Relaxed structures from a DFT study of IrO2 (P42/mnm); rutile-type structure, in tension along [110]

They can include metastable forms, forms that only their symmetry keeps from distorting, and reference structures, such as a clean host or a free molecule. Many lattices were held, and may come from another functional.

The crystal (IrO2), relaxed in r2SCAN with its tensile strain held at 1% and its other strains free:
{"group": "Cmmm", "cell": {"a": 6.345, "b": 6.41, "c": 3.152}, "sites": [["Ir", "2a", 0, 0, 0], ["Ir", "2c", 0, 0.5, 0.5], ["O", "4h", 0.1918, 0, 0.5], ["O", "4i", 0, 0.3079, 0]]}

The crystal (IrO2), relaxed in r2SCAN with its tensile strain held at 2.5% and its other strains free:
{"group": "Cmmm", "cell": {"a": 6.342, "b": 6.506, "c": 3.137}, "sites": [["Ir", "2a", 0, 0, 0], ["Ir", "2c", 0, 0.5, 0.5], ["O", "4h", 0.1924, 0, 0.5], ["O", "4i", 0, 0.307, 0]]}

The crystal (IrO2), relaxed in r2SCAN with its tensile strain held at 5% and its other strains free:
{"group": "Cmmm", "cell": {"a": 6.34, "b": 6.664, "c": 3.115}, "sites": [["Ir", "2a", 0, 0, 0], ["Ir", "2c", 0, 0.5, 0.5], ["O", "4h", 0.1933, 0, 0.5], ["O", "4i", 0, 0.3059, 0]]}

The crystal (IrO2), relaxed in r2SCAN with its tensile strain held at 7.5% and its other strains free:
{"group": "Cmmm", "cell": {"a": 6.336, "b": 6.823, "c": 3.095}, "sites": [["Ir", "2a", 0, 0, 0], ["Ir", "2c", 0, 0.5, 0.5], ["O", "4h", 0.1943, 0, 0.5], ["O", "4i", 0, 0.3055, 0]]}

The crystal (IrO2), relaxed in r2SCAN with its tensile strain held at 10% and its other strains free:
{"group": "Cmmm", "cell": {"a": 6.333, "b": 6.982, "c": 3.078}, "sites": [["Ir", "2a", 0, 0, 0], ["Ir", "2c", 0, 0.5, 0.5], ["O", "4h", 0.1952, 0, 0.5], ["O", "4i", 0, 0.306, 0]]}

The crystal (IrO2), relaxed in r2SCAN with its tensile strain held at 12.5% and its other strains free:
{"group": "Cmmm", "cell": {"a": 6.331, "b": 7.14, "c": 3.063}, "sites": [["Ir", "2a", 0, 0, 0], ["Ir", "2c", 0, 0.5, 0.5], ["O", "4h", 0.1958, 0, 0.5], ["O", "4i", 0, 0.3072, 0]]}

The crystal (IrO2), relaxed in r2SCAN with its tensile strain held at 15% and its other strains free:
{"group": "Cmmm", "cell": {"a": 6.327, "b": 7.299, "c": 3.054}, "sites": [["Ir", "2a", 0, 0, 0], ["Ir", "2c", 0, 0.5, 0.5], ["O", "4h", 0.1963, 0, 0.5], ["O", "4i", 0, 0.3104, 0]]}

The crystal (IrO2), relaxed in r2SCAN with its tensile strain held at 17.5% and its other strains free:
{"group": "Cmmm", "cell": {"a": 6.326, "b": 7.458, "c": 3.046}, "sites": [["Ir", "2a", 0, 0, 0], ["Ir", "2c", 0, 0.5, 0.5], ["O", "4h", 0.1968, 0, 0.5], ["O", "4i", 0, 0.3144, 0]]}

The crystal (IrO2), relaxed in r2SCAN with its tensile strain held at 20% and its other strains free:
{"group": "Cmmm", "cell": {"a": 6.321, "b": 7.616, "c": 3.047}, "sites": [["Ir", "2a", 0, 0, 0], ["Ir", "2c", 0, 0.5, 0.5], ["O", "4h", 0.1965, 0, 0.5], ["O", "4i", 0, 0.3213, 0]]}

The crystal (IrO2), relaxed in r2SCAN with its tensile strain held at 18.75% and its other strains free:
{"group": "Cmmm", "cell": {"a": 6.325, "b": 7.537, "c": 3.045}, "sites": [["Ir", "2a", 0, 0, 0], ["Ir", "2c", 0, 0.5, 0.5], ["O", "4h", 0.1967, 0, 0.5], ["O", "4i", 0, 0.3175, 0]]}

The crystal (IrO2), relaxed in r2SCAN with its tensile strain held at 16.28% and its other strains free:
{"group": "Cmmm", "cell": {"a": 6.326, "b": 7.38, "c": 3.05}, "sites": [["Ir", "2a", 0, 0, 0], ["Ir", "2c", 0, 0.5, 0.5], ["O", "4h", 0.1965, 0, 0.5], ["O", "4i", 0, 0.3125, 0]]}

The crystal (IrO2), relaxed in PBEsol with its tensile strain held at 1% and its other strains free:
{"group": "Cmmm", "cell": {"a": 6.324, "b": 6.389, "c": 3.144}, "sites": [["Ir", "2a", 0, 0, 0], ["Ir", "2c", 0, 0.5, 0.5], ["O", "4h", 0.1916, 0, 0.5], ["O", "4i", 0, 0.3081, 0]]}

The crystal (IrO2), relaxed in PBEsol with its tensile strain held at 2.5% and its other strains free:
{"group": "Cmmm", "cell": {"a": 6.324, "b": 6.484, "c": 3.129}, "sites": [["Ir", "2a", 0, 0, 0], ["Ir", "2c", 0, 0.5, 0.5], ["O", "4h", 0.1922, 0, 0.5], ["O", "4i", 0, 0.3071, 0]]}

The crystal (IrO2), relaxed in PBEsol with its tensile strain held at 5% and its other strains free:
{"group": "Cmmm", "cell": {"a": 6.324, "b": 6.642, "c": 3.106}, "sites": [["Ir", "2a", 0, 0, 0], ["Ir", "2c", 0, 0.5, 0.5], ["O", "4h", 0.1932, 0, 0.5], ["O", "4i", 0, 0.3059, 0]]}

The crystal (IrO2), relaxed in PBEsol with its tensile strain held at 7.5% and its other strains free:
{"group": "Cmmm", "cell": {"a": 6.324, "b": 6.8, "c": 3.085}, "sites": [["Ir", "2a", 0, 0, 0], ["Ir", "2c", 0, 0.5, 0.5], ["O", "4h", 0.1941, 0, 0.5], ["O", "4i", 0, 0.3054, 0]]}

The crystal (IrO2), relaxed in PBEsol with its tensile strain held at 10% and its other strains free:
{"group": "Cmmm", "cell": {"a": 6.322, "b": 6.958, "c": 3.066}, "sites": [["Ir", "2a", 0, 0, 0], ["Ir", "2c", 0, 0.5, 0.5], ["O", "4h", 0.195, 0, 0.5], ["O", "4i", 0, 0.3058, 0]]}

The crystal (IrO2), relaxed in PBEsol with its tensile strain held at 12.5% and its other strains free:
{"group": "Cmmm", "cell": {"a": 6.321, "b": 7.116, "c": 3.05}, "sites": [["Ir", "2a", 0, 0, 0], ["Ir", "2c", 0, 0.5, 0.5], ["O", "4h", 0.1957, 0, 0.5], ["O", "4i", 0, 0.3072, 0]]}

The crystal (IrO2), relaxed in PBEsol with its tensile strain held at 17.5% and its other strains free:
{"group": "Cmmm", "cell": {"a": 6.308, "b": 7.432, "c": 3.04}, "sites": [["Ir", "2a", 0, 0, 0], ["Ir", "2c", 0, 0.5, 0.5], ["O", "4h", 0.1959, 0, 0.5], ["O", "4i", 0, 0.317, 0]]}

The crystal (IrO2), relaxed in PBEsol with its tensile strain held at 16.25% and its other strains free:
{"group": "Cmmm", "cell": {"a": 6.314, "b": 7.353, "c": 3.039}, "sites": [["Ir", "2a", 0, 0, 0], ["Ir", "2c", 0, 0.5, 0.5], ["O", "4h", 0.1961, 0, 0.5], ["O", "4i", 0, 0.3135, 0]]}

The crystal (IrO2), relaxed in PBEsol with its tensile strain held at 15% and its other strains free:
{"group": "Cmmm", "cell": {"a": 6.316, "b": 7.274, "c": 3.042}, "sites": [["Ir", "2a", 0, 0, 0], ["Ir", "2c", 0, 0.5, 0.5], ["O", "4h", 0.196, 0, 0.5], ["O", "4i", 0, 0.3111, 0]]}

The crystal (IrO2), relaxed in RPBE with its tensile strain held at 1% and its other strains free:
{"group": "Cmmm", "cell": {"a": 6.457, "b": 6.524, "c": 3.183}, "sites": [["Ir", "2a", 0, 0, 0], ["Ir", "2c", 0, 0.5, 0.5], ["O", "4h", 0.1922, 0, 0.5], ["O", "4i", 0, 0.3076, 0]]}

The crystal (IrO2), relaxed in RPBE with its tensile strain held at 2.5% and its other strains free:
{"group": "Cmmm", "cell": {"a": 6.454, "b": 6.62, "c": 3.169}, "sites": [["Ir", "2a", 0, 0, 0], ["Ir", "2c", 0, 0.5, 0.5], ["O", "4h", 0.1928, 0, 0.5], ["O", "4i", 0, 0.3069, 0]]}

The crystal (IrO2), relaxed in RPBE with its tensile strain held at 5% and its other strains free:
{"group": "Cmmm", "cell": {"a": 6.451, "b": 6.782, "c": 3.149}, "sites": [["Ir", "2a", 0, 0, 0], ["Ir", "2c", 0, 0.5, 0.5], ["O", "4h", 0.1936, 0, 0.5], ["O", "4i", 0, 0.3063, 0]]}

The crystal (IrO2), relaxed in RPBE with its tensile strain held at 7.5% and its other strains free:
{"group": "Cmmm", "cell": {"a": 6.445, "b": 6.943, "c": 3.131}, "sites": [["Ir", "2a", 0, 0, 0], ["Ir", "2c", 0, 0.5, 0.5], ["O", "4h", 0.1944, 0, 0.5], ["O", "4i", 0, 0.3065, 0]]}

The crystal (IrO2), relaxed in RPBE with its tensile strain held at 10% and its other strains free:
{"group": "Cmmm", "cell": {"a": 6.439, "b": 7.105, "c": 3.117}, "sites": [["Ir", "2a", 0, 0, 0], ["Ir", "2c", 0, 0.5, 0.5], ["O", "4h", 0.195, 0, 0.5], ["O", "4i", 0, 0.3082, 0]]}

The crystal (IrO2), relaxed in RPBE with its tensile strain held at 15% and its other strains free:
{"group": "Cmmm", "cell": {"a": 6.427, "b": 7.428, "c": 3.101}, "sites": [["Ir", "2a", 0, 0, 0], ["Ir", "2c", 0, 0.5, 0.5], ["O", "4h", 0.1956, 0, 0.5], ["O", "4i", 0, 0.3159, 0]]}

The crystal (IrO2), relaxed in RPBE with its tensile strain held at 12.5% and its other strains free:
{"group": "Cmmm", "cell": {"a": 6.434, "b": 7.266, "c": 3.106}, "sites": [["Ir", "2a", 0, 0, 0], ["Ir", "2c", 0, 0.5, 0.5], ["O", "4h", 0.1954, 0, 0.5], ["O", "4i", 0, 0.311, 0]]}
